Computed values

bare NiO(100) surface, etch step *Ni + *OH + HCl(g) → *Ni-Cl + H2O(g) (HCl turning OH into H2O; once the site has reacted with 1 HCl), 1.38 nm² supercell
functional: transition-state theory on rev-vdW-DF2//r2SCAN+rVV10
remark: not checked against measurements; a barrierless path may exist; no Hubbard U
log10 of the rate of crossing the barrier in s⁻¹ (from the gas at 1 Torr, per free site, 25 °C): 3.9
log10 of the rate of crossing the barrier in s⁻¹ (from the gas at 1 Torr, per free site, 250 °C): 3.4
log10 of the rate of crossing the barrier in s⁻¹ (from the gas at 1 Torr, per free site, 600 °C): 3.3
log10 of the rate constant of crossing the barrier in s⁻¹ (from the adsorbed state, 25 °C): 6.5
log10 of the rate constant of crossing the barrier in s⁻¹ (from the adsorbed state, 250 °C): 9.2
log10 of the rate constant of crossing the barrier in s⁻¹ (from the adsorbed state, 600 °C): 10.6

diamond (111) (H-terminated apart from the reacting site), reaction C2H2(g) → C2H2* (addition to dangling bonds; one C atom bonds to each site) at two neighbouring top atoms (bare C and bare C), 0.88 nm² supercell
functional: transition-state theory on ωB97M-V//r2SCAN+rVV10
remark: r2SCAN+rVV10 missed its lab check on barriers; a spin crossing wasn't calculated; a structure isn't fully relaxed; its electronic state is in doubt
log10 of the rate of crossing the barrier in s⁻¹ (from the gas at 1 Torr, per free site, 700 °C): 3.8
log10 of the rate of crossing the barrier in s⁻¹ (from the gas at 1 Torr, per free site, 900 °C): 3.8
log10 of the rate of crossing the barrier in s⁻¹ (from the gas at 1 Torr, per free site, 1100 °C): 3.9

Ge(111) surface with H termination, reaction PH3(g) + H* → PH2* + H2(g) (exchange with a surface group; the two bonds swap partners) at a surface Ge atom, 1.25 nm² supercell
functional: transition-state theory on HSE06-D3(BJ)//r2SCAN+rVV10 with a CCSD(T) cluster correction
remark: not checked against measurements
log10 of the rate of crossing the barrier in s⁻¹ (from the gas at 1 Torr, per free site, 300 °C): -15.8
log10 of the rate of crossing the barrier in s⁻¹ (from the gas at 1 Torr, per free site, 400 °C): -12.9
log10 of the rate of crossing the barrier in s⁻¹ (from the gas at 1 Torr, per free site, 500 °C): -10.8
log10 of the rate constant of crossing the barrier in s⁻¹ (from the adsorbed state, 300 °C): -8.3

bare (10-10) surface of GaN, etch step CF4(g) → CF3 (on 1 Ga and 1 N) + F (on 1 Ga) (CF4 breaking its C-F bond), cell area 0.99 nm²
functional: transition-state theory on RPBE//r2SCAN+rVV10
remark: not checked against measurements
log10 of the rate of crossing the barrier in s⁻¹ (from the gas at 1 Torr, per free site, 25 °C): -31.5
log10 of the rate of crossing the barrier in s⁻¹ (from the gas at 1 Torr, per free site, 250 °C): -16.9
log10 of the rate of crossing the barrier in s⁻¹ (from the gas at 1 Torr, per free site, 600 °C): -8.9